Task: estimate the r²SCAN+rVV10 result for an antiparallel bilayer of GaSe-type AlS on PtS2 with its upper layer shifted 5/12 of the cell's long diagonal from AbC CbbC stacking (stacking letters from the bottom up, uppercase anions and lowercase cations, common strained lattice, AbC AccA at a shift of 1/3) (remark: not checked against measurements).
Answer: energy relative to AbC AccA stacking 8.86 meV per unit cell, spacing of the atomic planes bounding the van der Waals gap 3.174 Å and potential step (top vacuum minus bottom vacuum) 188.2 mV

Q: What does rev-vdW-DF2 give for a bilayer of GaSe-type GaInS2 (S-Ga-In-S from the bottom) on HfSe2 in AbC BaaB stacking (site order bottom to top, uppercase = anion, coherently strained layers) (remark: not checked against measurements; sensitive to the choice of valence shells)?
A: The energy relative to AbC AccA stacking is 10.42 meV per unit cell and the spacing of the atomic planes bounding the van der Waals gap is 3.119 Å.